| Compound | Theory | Remark | Result |
|---|---|---|---|
| the Σ15 (5-12)[11-2] symmetric tilt grain boundary in diamond-cubic C | PBEsol | not checked against measurements; a lower structure may exist | grain boundary energy 4.355 J/m2 |
| Σ5 (310)[001] symmetric tilt grain boundary in rock-salt MgO | r²SCAN | not checked against measurements | grain boundary energy 1.704 J/m2; grain-boundary free volume per unit area 1.29 angstrom |
| Σ3 (112)[1-10] symmetric tilt grain boundary in rock-salt ZrN | RPBE | not checked against measurements | grain boundary energy 2.046 J/m2 |
| Σ15 (5-12)[11-2] symmetric tilt grain boundary in fcc Al | RPBE | the same calculation in r2SCAN missed its lab check | grain boundary energy 0.466 J/m2 |
| asymmetric 85° grain boundary (3 2 -5)/(-2 1 -13) in D023 Al3Zr | r²SCAN | not checked against measurements | grain boundary energy 1.22 J/m2 |
| Σ5 (001) twist grain boundary in rock-salt TiN | RPBE | not checked against measurements | grain boundary energy 1.972 J/m2 |
| Σ17(410)[001] STGB in fcc Rh | r²SCAN | this method missed its lab check | grain boundary energy 1.667 J/m2; interface excess volume per area 0.33 angstrom |
| Σ29 (423)[11-2] symmetric tilt grain boundary in bcc Nb | r²SCAN | this method missed its lab check | grain boundary energy 1.09 J/m2; interface excess volume per area 0.10 angstrom |
| Σ35 (513)[11-2] symmetric tilt grain boundary in diamond-cubic Ge | HSE06 | not checked against measurements | grain boundary energy 0.377 J/m2 |
| the Σ51 (551)[1-10] symmetric tilt grain boundary in rock-salt TaC | PBEsol | not checked against measurements | grain boundary energy 1.950 J/m2 |
| Σ43 (335)[1-10] symmetric tilt grain boundary in CsCl-type RuAl | RPBE | not checked against measurements; may depend on the cell's size | grain boundary energy 1.251 J/m2 |
| (11-22)[1-100] symmetrical tilt boundary in hexagonal close-packed hafnium | r²SCAN | this method missed its lab check | grain boundary energy 0.387 J/m2; interface excess volume per area 0.09 angstrom |
| asymmetric Σ9 (771)/(-5-57) grain boundary with tilt axis [1-10] in face-centered cubic silver | RPBE | the same calculation in r2SCAN missed its lab check; a lower structure may exist | grain boundary energy 0.366 J/m2 |
| (20-21)[1-210] symmetrical tilt boundary in hexagonal close-packed titanium | r²SCAN | this method missed its lab check | grain boundary energy 0.504 J/m2; interface excess volume per area -0.04 angstrom |
| the Σ3 (7 7 -11)/(-5 -5 13)[1-10] asymmetric tilt grain boundary in fcc Ir | RPBE | the same calculation in r2SCAN missed its lab check | grain boundary energy 1.178 J/m2 |
| asymmetric 46.8° grain boundary (1 -12 8)/(14 -3 2) (Σ19) in fcc Cu | r²SCAN | not checked against measurements | grain boundary energy 0.75 J/m2 |
| (1 0 1)//(1 -1 0) asymmetric boundary (80°) in MnP-structured NiSi | PBEsol | not checked against measurements | grain boundary energy 1.14 J/m2 |
| [1-10]-axis Σ3 (55-4)/(-1-18) asymmetric tilt CSL boundary in Mo (bcc) | RPBE | the same calculation in r2SCAN missed its lab check | grain boundary energy 1.052 J/m2 |
| (11-21)[1-100] symmetric tilt grain boundary in AlB2-type TiB2 | r²SCAN | not checked against measurements | grain boundary energy 2.752 J/m2; interface excess volume per area 0.18 angstrom |
| (311) twin boundary in rutile SnO2 | r²SCAN | not checked against measurements | grain boundary energy 1.035 J/m2; grain-boundary free volume per unit area 0.14 angstrom |
| Σ77 (8-23)[11-2] symmetric tilt grain boundary in diamond-cubic Si | r²SCAN | not checked against measurements | grain boundary energy 0.787 J/m2; grain-boundary free volume per unit area 0.25 angstrom |
| θ-CuAl2 grain boundary (asymmetric, 83°, planes (-7 -3 2)/(1 -3 2)) | r²SCAN | not checked against measurements | grain boundary energy 0.34 J/m2 |
| symmetric [1-210] tilt GB on the (20-25) plane in hcp Zr | PBEsol | the same calculation in r2SCAN missed its lab check; may depend on the cell's size | grain boundary energy 0.451 J/m2 |
| Σ3 (10-10) twin boundary in corundum Al2O3 | HSE06 | not checked against measurements | grain boundary energy 0.280 J/m2 |
| Σ51 (551)[1-10] symmetric tilt grain boundary in bcc W | PBEsol | the same calculation in r2SCAN missed its lab check; may depend on the cell's size | grain boundary energy 2.259 J/m2 |
| asymmetric 48.9° grain boundary (1 -4 0)/(-10 -2 7) (Σ51) in CsCl-type OsAl | r²SCAN | not checked against measurements; a lower structure may exist | grain boundary energy 1.58 J/m2 |
| (31-41) twin boundary in A3 Re | PBEsol | the same calculation in r2SCAN missed its lab check | grain boundary energy 1.784 J/m2 |
| Σ3 (112)[1-10] symmetric tilt grain boundary in CsCl-type NiAl | RPBE | not checked against measurements | grain boundary energy 0.356 J/m2 |
| β-Ga2O3 (-101) twin boundary | HSE06 | not checked against measurements | grain boundary energy 1.138 J/m2 |
| Σ5 (430)/(100)[001] asymmetric tilt grain boundary in bcc Ta | r²SCAN | this method missed its lab check | grain boundary energy 1.603 J/m2; interface excess volume per area 0.23 angstrom |
| Σ5 (310)[001] symmetric tilt grain boundary in fluorite CoSi2 | r²SCAN | not checked against measurements; a lower structure may exist | grain boundary energy 1.29 J/m2; interface excess volume per area 0.22 angstrom |
| the asymmetric 41° grain boundary (1 -1 3)/(-2 -3 4) in MnP-type RhSi | r²SCAN | not checked against measurements | grain boundary energy 1.29 J/m2 |